Calculated properties

compound  space group  functional  result  measured
magnetite (Fe3O4)  Fd-3m  GGA-PBEsol  ΔHf -1.32 eV atom⁻¹  formation enthalpy -1117.1 kJ/mol (magnetite, 298 K)
2H-SiGe  -  HSE  calculated Eg 1.06 eV  Si0.5Ge0.5 (alloy, amorphous): optical gap 1.45 eV (film, hydrogenated a-Si,Ge:H, about 50 at.% Ge, glow discharge, Tauc plot)